Q: What does HSE06 hybrid DFT give for C12H20CoN2O12 [C2/m] (at 1.5 GPa)?
A: The net magnetic moment is 0.06 μB per atom.

Q: What does r2SCAN meta-GGA give for Y6ScInN8 [P2/m]?
A: The volume is 14.0 Å³ per atom.

Q: What does SevenNet-l3i5 (machine-learned potential) give for RuNiGe$_2$Si$_2$ [#166]?
A: The volume is 15.2 Å³ per atom.

Q: What does MACE-MPA-0 (machine-learned potential) give for Mg$_2$Be$_3$Se$_4$Te [#44]?
A: The volume is 22.1 Å³ per atom.

Q: What does r2SCAN meta-GGA give for the magnesium nickel tin oxide MgNiSn$_2$O$_6$ [#146] (remark: doubtful)?
A: The hole mass (harmonic mean over directions) is 2.211 m_e.

Task: estimate the vdW-DF2 result for Cu7Pb [Fm-3m].
Answer: density of states within about 0.2 eV of the Fermi level 0.287 states/eV per atom, shear modulus (Hill average) 24.00 GPa, Young's modulus (Hill average) 66.24 GPa, elastic constant C11 106.8 GPa, elastic constant C12 84.61 GPa and elastic constant C44 39.93 GPa

Q: What does PET-OMat-S (machine-learned potential) give for the hafnium indium gallium nitride Hf$_4$InGaN$_2$ [#187]?
A: The formation energy is -1.10 eV per atom.

Q: What does r2SCAN meta-GGA give for the titanium tungsten nickel silicide TiWNi$_2$Si$_2$ [#11] (under 10 GPa)?
A: The longest distance from W to its first shell of neighbours is 3.180 Å and the change in volume is -4.032 %.

Q: What does DFT (PBEsol) give for Au4Cu3In [I4/mmm] (+0.8% uniaxial strain along [100])?
A: The calculated band gap is 0.00 eV.

Task: estimate the DFT-LDA result for LiCoC4O4 [P-43m] (at 2 GPa).
Answer: volume 16.0 Å³ per atom

Task: estimate the DFT (PBEsol) result for Ti$_4$PbSiN$_2$ [#10] (remark: without LO-TO splitting).
Answer: highest zone-center phonon frequency 650 cm⁻¹

Task: estimate the TPSS result for the indium tungsten oxide In$_6$WO$_{12}$ [#148] ([0001] axis strained uniaxially by +3.6%).
Answer: hole mass (harmonic mean over directions) 7.501 m_e, energy relative to the unstrained cell 8.624 meV/atom and uniaxial stress, positive in tension 6.119 GPa

Q: What does DFT (PBEsol) give for V2WRe2 [R-3m]?
A: The elastic constant C33 is 505.2 GPa, the elastic constant C44 is 159.3 GPa, the Poisson's ratio (Hill average) is 0.291, the longitudinal speed of sound in a polycrystal is 5.707 km/s, the transverse speed of sound in a polycrystal is 3.096 km/s and the elastic Debye temperature is 426.2 K.

Task: estimate the r2SCAN+SOC result for the magnesium zirconium nitride MgZr$_4$N$_5$ [#71] (ε$_{biax}$ = +1.5% in the (001) plane).
Answer: volume 12.0 Å³ per atom

Task: estimate the r2SCAN meta-GGA result for Mg2NbN3 [C2/c] (on the lattice of Mg2SbN3).
Answer: mean distance to the nearest neighbour 2.017 Å and mean distance from the Nb site to its 5 nearest neighbours 2.057 Å

Q: What does HSE06 hybrid DFT give for the zirconium lead phosphide Zr$_2$PbP [#194] (remark: doubtful: it includes the strain energy of another functional's geometry)?
A: The formation energy is -0.99 eV per atom.

Task: estimate the HSE06 hybrid DFT result for the thallium tantalum fluoride TlTaF$_8$ [#38].
Answer: calculated smallest direct gap 4.149 eV and median energy of the optical transitions 12.56 eV

Q: What does MS2 give for the tin selenide SnSe$_3$ [#129]?
A: The volume is 25.6 Å³ per atom.

Task: estimate the DFT (PBEsol) result for intermetallic MgMnRu$_2$ [#166].
Answer: density of states within about 0.4 eV of the Fermi level 1.094 states/eV per atom and largest spin moment on one atom 2.368 μB

Task: estimate the PET-OMat-S (machine-learned potential) result for intermetallic CoSn$_8$ [#189].
Answer: elastic constant C11 36.07 GPa, elastic constant C12 39.97 GPa, elastic constant C13 36.85 GPa, elastic constant C33 64.81 GPa and elastic constant C44 14.86 GPa

Task: estimate the DFT (PBEsol) result for the strontium scandium silver telluride SrScAgTe$_3$ [#11].
Answer: elastic Debye temperature 185.5 K

Q: What does DFT (PBEsol) give for HfZrIr$_2$Co$_2$Pb$_2$ [#115]?
A: The elastic constant C13 is 174.1 GPa, the elastic constant C33 is 227.5 GPa, the elastic constant C44 is 66.54 GPa, the largest spin moment on one atom is 0.899 μB, the Poisson's ratio (Hill average) is 0.385 and the longitudinal speed of sound in a polycrystal is 3.957 km/s.

Task: estimate the r2SCAN meta-GGA result for Fe3Ni5 [R-3m] (+1.6% biaxial strain in the (0001) plane, other dimensions held).
Answer: net magnetic moment 1.52 μB per atom

Task: estimate the r2SCAN meta-GGA result for the zirconium titanium molybdenum nitride ZrTi$_2$MoN$_4$ [#160] (ε$_{biax}$ = -0.5% in the (0001) plane).
Answer: lattice constant a 3.059 Å, lattice constant c 30.31 Å, density 6.872 g/cm³, mean distance to the nearest neighbour 2.148 Å, shortest distance from Zr to its first shell of neighbours 2.236 Å and longest distance from Zr to its first shell of neighbours 2.240 Å